{"formula": "SnAg3", "sg": "Pmmn", "case": "D0a with b < c < a, tensile loading in the [001] direction, remaining five stress components at zero", "xc": "RPBE", "true tensile stress at 1% strain [GPa]": 0.51, "true tensile stress at 2.5% strain [GPa]": 1.19, "true tensile stress at 5% strain [GPa]": 2.06, "true tensile stress at 7.5% strain [GPa]": 2.45, "true tensile stress at 10% strain [GPa]": 2.99, "true tensile stress at 12.5% strain [GPa]": 3.46}
{"formula": "amorphous indium gallium oxide with an atomic In:Ga ratio of 1:2", "case": "Ga atom (bonded to 5 O; 3.96 Å from the defect) at an O vacancy (charge 0; the missing O was bonded to 3 In and 1 Ga; nearest metals In at 1.7 Å, Ga at 2.1 Å, In at 2.3 Å, In at 2.4 Å and Ga at 3.0 Å)", "xc": "HSE06 on r2SCAN geometries", "remark": "such values missed their lab check; a learned potential made the glass", "⁷¹Ga NMR quadrupolar coupling parameter C_Q [MHz]": 12.0}
{"formula": "wurtzite GaN", "sg": "P63mc", "case": "Sc on Ga's site next to a vacancy of Ga, charge -2, spin 1/2, about C1 symmetry, nucleus: N with 4 Ga at 1.95 to 1.96 Å, 2.97 Å from the atom with the most spin, the lower in isotropic coupling's size of 2 such", "xc": "r2SCAN on HSE06 geometries", "remark": "in a test radical the isotropic part was over 25% off the all-electron value", "¹⁴N Fermi contact hyperfine constant [MHz]": 5.24, "¹⁴N dipolar HFCC A_dip (A∥ = A_iso + 2A_dip) [MHz]": 2.30}
{"formula": "4H-silicon carbide", "case": "Se on the C site, 4H polytype, charge 0, on the C site with 4 Si at 1.88 to 1.90 Å, atom: C with 4 Si at 1.84 to 1.90 Å, 3.2 Å from the defect", "xc": "PBEsol ΔSCF on r2SCAN geometries", "remark": "such values missed their lab check", "C 1s core-level shift relative to the same site in the perfect crystal [eV]": 0.26, "C 1s XPS chemical shift vs. the mean of all carbon sites in the defect-free crystal [eV]": 0.24}
{"formula": "theta-alumina", "case": "N on the O site next to Ga on the Al site, charge 0, spin 1/2, on the Al site with 4 O at a mean 1.77 Å and the O site with 3 Al at a mean 1.79 Å, about C1 symmetry, nucleus: O with 3 Al at 1.76 to 1.89 Å, 2.6 Å from the atom with the most spin", "xc": "HSE06", "isotropic hyperfine interaction with the oxygen-17 nucleus [MHz]": -22.3, "¹⁷O dipolar hyperfine coupling T (A∥ = a_iso + 2T) [MHz]": -9.76, "eQV_zz/h at the ¹⁷O nucleus [MHz]": 3.10, "EFG asymmetry parameter η": 0.39, "integrated spin magnetization in the atom's Voronoi volume [electrons]": 0.055, "Ns↑ − Ns↓ in the atom's PAW sphere [electrons]": 0.003}
{"formula": "hafnium oxide", "sg": "Pca21", "case": "missing O atom next to Zr on the Hf site, charge -1, spin 1/2, on the O site with 4 Hf at a mean 2.18 Å, about C1 symmetry, nucleus: O with 3 Hf at 2.11 to 2.22 Å and 1 Zr at 2.16 Å, 2.16 Å from the atom with the most spin", "xc": "HSE06", "remark": "the electron may be partly the host's own", "isotropic hyperfine interaction with the oxygen-17 nucleus [MHz]": -3.30, "¹⁷O dipolar hyperfine coupling T (A∥ = a_iso + 2T) [MHz]": -2.64, "eQV_zz/h at the ¹⁷O nucleus [MHz]": -1.42, "EFG asymmetry parameter η": 0.53, "integrated spin magnetization in the atom's Voronoi volume [electrons]": 0.041, "atomic p spin population ρp (PAW sphere) [electrons]": 0.004}
{"formula": "F on O's site in amorphous Ga-Zn oxide (Ga:Zn = 1:1)", "case": "charge -1, as a fluoride ion, with two electrons trapped near it, with F bonded to Ga at 1.95 Å, Zn at 2.09 Å, Zn at 2.11 Å", "xc": "r2SCAN", "remark": "a learned potential made the glass", "largest harmonic vibrational wavenumber with only the defect atoms free to move [1/cm]": 392, "q_Bader of that F [e]": -0.81}
{"formula": "α-cristobalite SiO2(101) with 4.9 single silanols per nm²", "case": "band of the Si-O stretch of OH bonded to Si (mixed with the motion of the slab's own bonds; 2 modes per cell) at the reacting site before the step O-HfCl3* + iPrOH → O-HfCl2(OiPr)* + HCl (earlier: HfCl4 binds at O-H and loses Cl as HCl), 1.6 nm² cell", "xc": "PBEsol", "⟨d⟩ of the stretching bonds [Å]": 1.623}
{"formula": "clean (0001) surface of ruthenium", "case": "band of the skeletal bend at Ru bonded to C and 9 Ru (mixed with the skeletal bend at CH2 bonded to C and three Ru; antisymmetric Ru-C stretch of CH2 bonded to C and three Ru; one mode per cell) at the reacting site before the step Et* → CH2=CH2* + H* (earlier: Et is adsorbed alone), supercell cross-section 1.0 nm²", "xc": "r2SCAN+rVV10", "share of the assigned vibration in the band [%]": 38}
{"formula": "tetragonal (P42/nmc) HfO2:Al,H with Al at a cation-site fraction of 3.12% and H at an anion-site fraction of 1.56%", "case": "σ = 0, single SQS configuration, Hf31AlO63H", "xc": "HSE06 on r2SCAN+rVV10 geometries", "remark": "not checked against measurements; the tetragonal cell is distorted, and is tetragonal only on average", "shift of the highest occupied level from its position in the polar Pca2_1 phase, using anion alignment [eV]": 0.05, "conduction-band offset relative to the polar Pca21 phase (anion-aligned) [eV]": 0.16}
{"formula": "amorphous In-Zn oxide (In:Zn = 1:5)", "case": "O atom (bonded to 2 In and 2 Zn; 2.67 Å from the defect) at an O vacancy holding one H (charge -1; as H on metal; the missing O was bonded to 2 In and 2 Zn; nearest metals Zn at 1.8 Å, Zn at 2.0 Å, In at 2.3 Å, In at 2.7 Å and Zn at 3.4 Å)", "xc": "HSE06 on r2SCAN geometries", "remark": "such values missed their lab check; a learned potential made the glass; it may ionize in a larger cell; metals trap two of the electrons, and in HSE06 such forms are almost never as stable as charge +1; the sign means little, as η is near 1", "electric quadrupole coupling constant C_Q of the O-17 nucleus [MHz]": -2.12}
{"formula": "SiH2N(C(CH3)(NCH3))(CH3) on the CoSi2(110) surface terminated by both Co and Si", "xc": "rev-vdW-DF2", "r(C–C) within the adsorbate [Å]": 1.53, "nitrogen–silicon bond length in the adsorbate [Å]": 1.71, "maximum Si-H bond length within the adsorbate [Å]": 1.70}
{"formula": "Ge(111), with one H on each top Ge atom", "case": "etch step (*Ge)3Ge(NH2) + H2O(g) → (*Ge)2Ge(NH2)(OH) + *GeH (H2O breaking the Ge-Ge back bond), 1.25 nm² cell", "xc": "HSE06-D3(BJ)//r2SCAN+rVV10", "remark": "not checked against measurements", "E_ads = E(surface + reactant) − E(surface) − E(reactant) [eV]": -0.34, "ΔE (separated reactants → product) [eV]": 0.90}
{"formula": "hydroxyl-terminated bixbyite Y2O3(111) with 3.1 bridging OH groups per square nanometer", "case": "O atom (in ClMoO2; bonded to Mo) of reacted MoO2Cl2 (split into ClMoO2 (on O and Y) and Cl (on Y)), surface coverage 0.52 nm⁻²", "xc": "r2SCAN ΔSCF on r2SCAN+rVV10 geometries", "remark": "its lab check passed, but had no case like this; other products may be lower", "O 1s BE (vs. E_vac of the adsorbate-free surface, one-point calibration to experiment) [eV]": 534.68, "oxygen 1s core-electron binding energy shift (ΔCEBE) from the same level in the substrate [eV]": 1.79, "initial-state component of the O 1s binding energy shift with respect to the substrate line [eV]": 2.02, "O 1s core-level shift from the substrate line (final-state part only) [eV]": -0.23}
{"formula": "ordered In0.25Al0.75As", "sg": "P-43m", "case": "N interstitial, ordered alloy", "xc": "HSE06", "remark": "a lower state may be missing; this method missed its lab check on levels", "zero-phonon transition energy for electron capture by the q = 0 defect [eV]": 1.16, "Franck–Condon relaxation energy on electron trapping by the 0 charge state [eV]": 0.49, "average phonon energy for electron capture in charge state 0 [meV]": 38, "lower limit of the Huang-Rhys parameter for electron capture at q = 0": 13.1, "classical electron capture barrier for charge state 0 [eV]": 0.22, "PL band maximum ħω_max for radiative capture of a CBM electron in charge state 0 [eV]": 0.66}
{"formula": "a-TiSi2O6", "case": "one CO molecule, static structure, most stable location in one simulation box, center-to-nearest-atom distance in undisturbed glass: 3.06 Å, shortest contact: C···O 2.88 Å", "xc": "r2SCAN+rVV10", "remark": "a learned potential made the glass", "harmonic wavenumber ν̃ of the highest-frequency guest mode in a rigid glass matrix [1/cm]": 2170, "2nd highest harmonic frequency of the guest (host atoms fixed) [1/cm]": 200, "guest harm. vib. freq. (3rd highest, glass fixed) [1/cm]": 110, "4th highest harmonic vibrational wavenumber of the guest in the rigid glass [1/cm]": 110, "5th highest harmonic vibrational wavenumber of the guest in the rigid glass [1/cm]": 70, "6th highest harmonic vibrational wavenumber of the guest in the rigid glass [1/cm]": 40}